{"formula": "hexagonal lanthana", "case": "oxygen monovacancy complexed with a zirconium substitutional on lanthanum, charge 0, spin 1/2, on the O site with 4 La at a mean 2.39 Å, about Cs symmetry, nucleus: La with 7 O at 2.37 to 2.77 Å, 5.04 Å from the atom with the most spin", "xc": "PBEsol on HSE06 geometries", "remark": "hardly checked against measurements for such a metal; this charge is never the stable one; the orbital term is left out, and may be large; the isotropic part lacks core polarization", "¹³⁹La Fermi contact hyperfine coupling [MHz]": -3.09, "lanthanum-139 axial hyperfine parameter b (with A∥ = a + 2b) [MHz]": 2.31}